DFT results

1. O₂ interstitial in melt-quenched amorphous InGaZnO₄ (quench rate: 270 K/ps), at a site beside a void where it rests at charge 0 as a triplet O2 molecule, with O bonded to no metal, and O bonded to no metal: r2SCAN (remark: a learned potential made the glass; not checked against measurements, and a related check on crystals missed; one site in one model; includes a lasting rearrangement of the glass) (2-/0) transition level below the conduction band 0.54 eV, (1-/0) acceptor level below the conduction band 0.48 eV, (2-/1-) double acceptor level below the conduction band 0.60 eV